formula  symmetry  case  theory  remark  result
triclinic ordered HfPtZn₀.₂₅Cd₀.₇₅  P-1  -  r2SCAN  -  density of states within about 0.4 eV of the Fermi level 0.371 states/eV per atom; energy of mixing from HfPtZn and HfPtCd in the Cmcm structure 14.28 meV/atom
monoclinic La₆Sb₅Se  C2/m  Y_{La} (site 1 of 2), 1 out of 18  r2SCAN  -  density of states within about 0.4 eV of the Fermi level 0.239 states/eV per atom
cubic AuAl₇  Fm-3m  In_{Al} (next to 12 Al), 1 out of 56  vdW-DF2  doubtful  density of states within about 0.4 eV of the Fermi level 0.424 states/eV per atom
tetragonal La₂Zn₄Ga₃Sn  P-4m2  neutral V_{Zn} (site 3 of 3), 30-atom simulation cell  LDA  -  density of states within about 0.4 eV of the Fermi level 0.310 states/eV per atom
triclinic ordered Ta₀.₅Nb₀.₅C  P-1  neutral V_{C} (site 5 of 5), 32-atom simulation cell  optB88-vdW  -  density of states within about 0.4 eV of the Fermi level 0.356 states/eV per atom
tetragonal Y₂RuAgC  P4/mmm  N_{C}, 1 out of 6  HSE06  -  density of states within about 0.4 eV of the Fermi level 0.349 states/eV per atom
D024 TiPt₃  -  Si_{Pt} (site 2 of 2), 1 out of 24  r2SCAN-L  -  density of states within about 0.4 eV of the Fermi level 0.656 states/eV per atom
tetragonal Fe₂Co₃Ni₃  P-4m2  Cu_{Fe} (next to 8 Co and 4 Ni), 1 out of 8  PBEsol  -  density of states within about 0.4 eV of the Fermi level 0.975 states/eV per atom; spin polarisation near the Fermi level -42.85 %; net spin moment of the cell 44.35 μB; largest spin moment on one atom 2.684 μB
tetragonal Nb₂IrRh  P4/mmm  -  BEEF-vdW  -  density of states within about 0.4 eV of the Fermi level 0.868 states/eV per atom
hexagonal ordered Ta₀.₅Nb₀.₅Mo₂P₃  P-6m2  As_{P} (next to 3 Mo and 3 Ta), 1 out of 18  MGGAC  -  density of states within about 0.4 eV of the Fermi level 0.436 states/eV per atom
rhombohedral Sr₃LiAu₂Sn₃  R32  -  HSEsol+SOC  -  density of states within about 0.4 eV of the Fermi level 0.261 states/eV per atom
tetragonal LiZnSc₄Ni₂  P4/mmm  -  PBEsol  -  density of states within about 0.4 eV of the Fermi level 0.769 states/eV per atom; energy of mixing from LiSc2Ni and ZnSc2Ni in the P4/mmm structure -12.91 meV/atom
Si2GeSn  P-3m1  Bi substituting for Ge, 1 in 8  PBEsol  -  density of states within about 0.4 eV of the Fermi level 0.161 states/eV per atom
Pt3Se4  R-3m  Cl substituting for Se (site 2 of 2), 1 in 16  rVV10  -  density of states within about 0.4 eV of the Fermi level 0.363 states/eV per atom
tetragonal Sr₂CaAu₂  P4/mbm  -  r2SCAN+SOC  -  density of states within about 0.4 eV of the Fermi level 0.590 states/eV per atom
cubic ScCo₄Zn  F-43m  -  r2SCAN  -  density of states within about 0.4 eV of the Fermi level 0.880 states/eV per atom; spin polarisation near the Fermi level -53.84 %; largest spin moment on one atom 1.754 μB